{"formula": "triclinic YLi2CsBr6", "sg": "P1, No. 1", "case": "neutral Br vacancy (site 4 of 6), 30-atom supercell, elemental reference states", "xc": "hybrid DFT (HSE06)", "energy of formation [eV]": 4.16}
{"formula": "hexagonal AuTa4SiC2", "sg": "P-6m2, No. 187", "xc": "DFT-PBEsol", "bulk modulus B0 [GPa]": 235}
{"formula": "orthorhombic Pd3HfSc2Ge3", "sg": "Amm2, No. 38", "xc": "vdW-DF3-opt2", "remark": "doubtful: it includes the strain energy of another functional's geometry", "heat of formation [eV/atom]": -0.91}
{"formula": "tetragonal gadolinium vanadate (GdVO4)", "sg": "I4_1/amd, No. 141", "case": "Pt replacing vanadium, on 1 of 6 sublattice sites", "xc": "hybrid DFT (HSE06)", "calculated energy gap between occupied and unoccupied states [eV]": 2.027, "total magnetic moment per cell [μB]": 43, "maximum local spin moment [μB]": 6.845}
{"formula": "hexagonal Ta2Ba4O9", "sg": "P6_3/m, No. 176", "case": "Hf replacing Ba (site 2 of 3), on 1 of 8 sublattice sites", "xc": "MACE-MPA-0 (machine-learned potential)", "energy of substitution [eV]": -1.03}
{"formula": "A15 iron(001) surface", "sg": "Pm-3n, No. 223", "case": "11.6 Å slab", "xc": "BEEF-vdW", "magnetization M [Bohr magnetons per atom]": 2.57}
{"formula": "trigonal Bi3In4Au3", "sg": "P3m1, No. 156", "xc": "PET-MAD-S 1.6 (machine-learned potential)", "elastic tensor component C44 [GPa]": 12.37, "Poisson's ratio νH in the Hill approximation": 0.451, "speed of sound (longitudinal, polycrystalline) [km/s]": 2.429, "polycrystalline shear wave velocity [km/s]": 0.728, "Debye temperature derived from elastic moduli [K]": 82.50}
{"formula": "tetragonal Zn8Pd", "sg": "I4/mmm, No. 139", "xc": "r²SCAN+SOC", "density of states within about 0.2 eV of the Fermi energy [states/eV per atom]": 0.210}
{"formula": "tetragonal SnTl2MgS4", "sg": "I-42m, No. 121", "case": "neutral S self-interstitial, 32-atom supercell", "xc": "TASK", "calculated width of the largest electronic gap close to EF [eV]": 2.007, "calculated energy gap between occupied and unoccupied states [eV]": 2.007}
{"formula": "BaMgAuGa2", "sg": "Imm2", "case": "(010) surface, 11.4 Å film", "xc": "MS-PBEl", "remark": "doubtful: it includes the strain energy of another functional's geometry", "specific surface energy [J/m2]": 0.77}
{"formula": "tetragonal NiCaO3", "sg": "I4/mcm, No. 140", "xc": "DFT-PBEsol", "remark": "doubtful", "volume per atom [Å3/atom]": 10.0}
{"formula": "Fe5Al2", "sg": "R-3m", "case": "(0001) surface, 11.6 Å film", "xc": "DFT (r2SCAN)", "density of states within about 0.2 eV of the Fermi energy [states/eV per atom]": 0.589, "spin polarization near EF [%]": -21.88, "maximum local spin moment [μB]": 2.780}
{"formula": "tetragonal Sn5SSe4(100) surface", "sg": "I4/mmm, No. 139", "case": "8.4 Å slab", "xc": "DFT-PBEsol", "ionization energy [eV]": 4.58}
{"formula": "monoclinic NiMnPd6S8", "sg": "P2/m, No. 10", "xc": "hybrid DFT (HSE06)", "maximum local spin moment [μB]": 4.326}
{"formula": "hexagonal CoNbP(10-10) surface", "sg": "P-62m, No. 189", "case": "10.4 Å slab", "xc": "hybrid DFT (HSE06)", "calculated E_gap [eV]": 0.00}
{"formula": "orthorhombic SnSi4", "sg": "Imm2, No. 44", "case": "Sb replacing Sn, on 1 of 10 sublattice sites", "xc": "hybrid DFT (HSE06)", "calculated width of the largest electronic gap close to EF [eV]": 0.556, "calculated energy gap between occupied and unoccupied states [eV]": 0.000}
{"formula": "orthorhombic AuUCsTe3(110) surface", "sg": "Cmcm, No. 63", "case": "4.2 Å slab", "xc": "hybrid DFT (HSE06)", "remark": "doubtful: this k-mesh is coarse for a metal", "ionization energy [eV]": 4.72}
{"formula": "monoclinic Ti2Te3(100) surface", "sg": "C2/m, No. 12", "case": "6.0 Å slab", "xc": "HISS", "E_vac − E_CBM [eV]": 4.25}
{"formula": "hexagonal ZnSrSi", "sg": "P6_3/mmc, No. 194", "case": "neutral C interstitial, 24-atom supercell, elemental reference states", "xc": "DFT-PBEsol", "energy of formation [eV]": 2.39}
{"formula": "hexagonal Al3Ir(0001) surface", "sg": "P6_3/mmc, No. 194", "case": "7.7 Å slab", "xc": "r²SCAN+rVV10", "density of states within about 0.2 eV of the Fermi energy [states/eV per atom]": 0.611}
{"formula": "Mg2Y3Au2AgIn", "sg": "Amm2", "case": "(110) surface, 7.7 Å film", "xc": "r²SCAN+D3(BJ)-ATM+SOC", "density of states within about 0.2 eV of the Fermi energy [states/eV per atom]": 0.699}
{"formula": "In2Ga8P5Sb5", "sg": "Cm", "case": "neutral P-on-In antisite (next to 2 P and 2 Sb), 40-atom cell, from the pure elements", "xc": "MACE-MPA-0 (machine-learned potential)", "energy of formation [eV]": 1.29}
{"formula": "Ba3Rh", "sg": "Cmcm", "case": "(110) surface, 12.2 Å film", "xc": "DFT (r2SCAN)", "density of states within about 0.2 eV of the Fermi energy [states/eV per atom]": 0.945}
{"formula": "monoclinic Al4InP2As3(010) surface", "sg": "Cm, No. 8", "case": "8.0 Å slab", "xc": "r²SCAN+D3(BJ)", "ionization energy [eV]": 5.73}